Task: estimate the r2SCAN+rVV10 result for substitutional arsenic on the selenium site (site 7 of 7) in Zr2Pt3S3Se7 (space group P3m1, #156) (x_As = 14.3%).
Answer: density of electronic states g(E) within roughly 0.4 eV on either side of the Fermi level 0.208 states/eV per atom

Q: What does r2SCAN+SOC give for the neutral hydrogen interstitial in GaAlNAs (space group P3m1, #156) (supercell size: 36 atoms)?
A: The density of electronic states g(E) within roughly 0.4 eV on either side of the Fermi level is 0.116 states/eV per atom.

Task: estimate the PBEsol result for substitutional copper on the nickel site in Al3Ni2 (space group R-3m, #166) (x_Cu = 7.14%).
Answer: density of electronic states g(E) within roughly 0.4 eV on either side of the Fermi level 0.660 states/eV per atom

Q: What does PBE give for TiSnSe (space group P3m1, #156)?
A: The density of electronic states g(E) within roughly 0.4 eV on either side of the Fermi level is 0.620 states/eV per atom.

Task: estimate the r2SCAN result for substitutional aluminum on the silicon site (8-fold site) in ZrCuSi2 (space group P4/nmm, #129) (1 out of 16).
Answer: density of electronic states g(E) within roughly 0.4 eV on either side of the Fermi level 0.397 states/eV per atom

Task: estimate the r2SCAN result for Mn3Co2Ni7 (space group P2/m, #10).
Answer: density of electronic states g(E) within roughly 0.4 eV on either side of the Fermi level 0.627 states/eV per atom, spin polarization near the Fermi level -40.99 % and maximum site-projected spin moment 3.548 μB

Task: estimate the r2SCAN result for a neutral zirconium vacancy in Zr4Co7Si6 (space group Im-3m, #229) (supercell size: 34 atoms).
Answer: density of electronic states g(E) within roughly 0.4 eV on either side of the Fermi level 0.441 states/eV per atom

Q: What does rev-vdW-DF2 give for Br substituting for Se (next to 3 Nb) in VNbSe2S2 (space group P3m1) (1 in 8)?
A: The density of electronic states g(E) within roughly 0.4 eV on either side of the Fermi level is 0.647 states/eV per atom, the spin polarization near the Fermi level is 14.67 % and the maximum site-projected spin moment is 0.788 μB.

Q: What does PBEsol give for a neutral nitrogen vacancy (next to 4 Ta, 1 Ti and 1 W) in Ti2TaWN2 (space group P4mm, #99) (supercell size: 24 atoms)?
A: The density of electronic states g(E) within roughly 0.4 eV on either side of the Fermi level is 0.753 states/eV per atom.

Q: What does PBE give for HfZrTi2Si4 (space group Pm, #6)?
A: The density of electronic states g(E) within roughly 0.4 eV on either side of the Fermi level is 0.374 states/eV per atom.

Task: estimate the r2SCAN result for a neutral copper vacancy in Ba2CuHgS4 (space group P4/mmm, #123) (supercell size: 32 atoms) (remark: doubtful).
Answer: density of electronic states g(E) within roughly 0.4 eV on either side of the Fermi level 0.180 states/eV per atom

Task: estimate the PBEsol result for substitutional iron on the vanadium site in TaV4Mo (space group F-43m, #216) (1 out of 16) (remark: doubtful: the average over energy may be far from the value at the Fermi level itself, and can even change the other way).
Answer: density of electronic states g(E) within roughly 0.4 eV on either side of the Fermi level 0.659 states/eV per atom

Q: What does r2SCAN give for Fe4Pt4Ni3Pd (space group P1, #1)?
A: The density of electronic states g(E) within roughly 0.4 eV on either side of the Fermi level is 0.742 states/eV per atom, the spin polarization near the Fermi level is -59.67 % and the maximum site-projected spin moment is 3.290 μB.

Q: What does PBEsol give for In3AlN2P2 (space group Cmm2, #35) (remark: doubtful)?
A: The density of electronic states g(E) within roughly 0.4 eV on either side of the Fermi level is 0.082 states/eV per atom.

Task: estimate the r2SCAN result for Cd substituting for Mg in Mg2Sc (space group P63/mmc) (1 in 16).
Answer: density of electronic states g(E) within roughly 0.4 eV on either side of the Fermi level 0.960 states/eV per atom

Task: estimate the LDA result for CdMg4SeTe4 (space group R-3m, #166).
Answer: density of electronic states g(E) within roughly 0.4 eV on either side of the Fermi level 0.182 states/eV per atom

Task: estimate the PBE result for substitutional lead on the copper site in InCu3O2 (space group R-3m, #166) (x_Pb = 8.33%).
Answer: density of electronic states g(E) within roughly 0.4 eV on either side of the Fermi level 0.186 states/eV per atom

Q: What does r2SCAN give for Li4Mg3Bi (space group Im-3m, #229)?
A: The density of electronic states g(E) within roughly 0.4 eV on either side of the Fermi level is 0.302 states/eV per atom, the arithmetic mean of the Voigt and Reuss shear moduli is 20.73 GPa, the polycrystalline Young's modulus (Hill) is 50.38 GPa, the isotropic Poisson ratio (VRH) is 0.215, the aggregate compressional wave velocity VP is 4.244 km/s and the transverse sound velocity vt of the polycrystalline aggregate is 2.557 km/s.

Q: What does PBEsol give for substitutional sodium on the hafnium site in HfMoN2 (space group P-6m2, #187) (1 out of 9)?
A: The density of electronic states g(E) within roughly 0.4 eV on either side of the Fermi level is 0.285 states/eV per atom.

Q: What does r2SCAN give for a neutral tungsten vacancy in a sheet of NbWS2Se2 (supercell size: 36 atoms)?
A: The density of electronic states g(E) within roughly 0.4 eV on either side of the Fermi level is 0.486 states/eV per atom.

Q: What does PBE give for Mg2Al5 (space group I4/mmm, #139)?
A: The density of electronic states g(E) within roughly 0.4 eV on either side of the Fermi level is 0.360 states/eV per atom.

Q: What does LAK give for Hf substituting for Zr in ZrTiSi4 (space group F222) (16.7% Hf)?
A: The density of electronic states g(E) within roughly 0.4 eV on either side of the Fermi level is 0.325 states/eV per atom.

Task: estimate the PBEsol result for a neutral gallium vacancy in Mn2GaAlSn2 (space group P4mm, #99) (supercell size: 24 atoms).
Answer: density of electronic states g(E) within roughly 0.4 eV on either side of the Fermi level 0.573 states/eV per atom, spin polarization near the Fermi level -21.80 %, total spin moment ms of the cell 15.86 μB and maximum site-projected spin moment 2.169 μB

Q: What does optB86b-vdW give for P substituting for Se (next to 3 Zr) in ZrMoSe4 (space group P-6m2) (1 in 16)?
A: The density of electronic states g(E) within roughly 0.4 eV on either side of the Fermi level is 0.242 states/eV per atom.